According to GGA-PBEsol, a random distribution of In on the Al sublattice of cubic Al (space group Fm-3m) (5.8 for every 100 atomic sites of the perfect crystal) has a minimum In–In nearest-neighbor distance of 2.97 Å, a shortest In–Al distance of 2.86 Å and a minimum Al–Al nearest-neighbor distance of 2.74 Å. According to GGA-PBEsol, a random distribution of In on the Ir sublattice of cubic Ir (space group Fm-3m) (12.0 for every 100 atomic sites of the perfect crystal) has a minimum In–In nearest-neighbor distance of 2.78 Å, a shortest In–Ir distance of 2.68 Å and a minimum Ir–Ir nearest-neighbor distance of 2.60 Å.